Calculated properties

Calculations on GeBi2Se4 [R-3m, no. 166] (at 0.5 GPa) with rVV10 (remark: without LO-TO splitting) yield a maximum zone-center phonon frequency (no LO-TO splitting) of 174 cm⁻¹.
With DFT (PBEsol), we obtain for NaCaP [P-62m, no. 189] a V/N of 22.2 Å³ per atom.
Calculations on Si2CSn [Fmm2, no. 42] (+3% biaxial strain in the (010) plane) with HISS yield a calculated electronic band gap of 0.54 eV.
With PET-OMat-S (machine-learned potential), we obtain for Sc2ZrZn [P4/mmm, no. 123] a bulk elastic modulus of 69 GPa.